First-principles data

We ran r2SCAN+D3(BJ)-ATM on SrCu₂S₂ [I4/mmm, No. 139] and found that its cell volume per atom is 17.5 Å³ per atom.

We ran WC on a (11-20)-oriented surface of Ga₂AlP₃ [P3m1, No. 156] (5.8 Å film) and found that its electron affinity χ is 4.94 eV.

When an In dopant on a Hf site (In_Hf) (site 1 of 2) in Hf₂ZrSSe₅ [P3m1, No. 156] (1 in 14) is calculated with PBE+D3(BJ), the lattice parameter a is 3.712 Å, the unit cell dimension c is 17.97 Å, the avg. dopant–NN distance (6 neighbors) is 2.762 Å and the ΔV/V (per-atom volumes) is -0.215 %.

When a neutral Cu vacancy (V_Cu) in NaCuO [I4/mmm, No. 139] (36-atom cell) is calculated with PBEsol+U+D3, the net spin magnetization integrated over the cell is 1 Bohr magnetons and the maximum site-projected spin moment is 0.203 Bohr magnetons.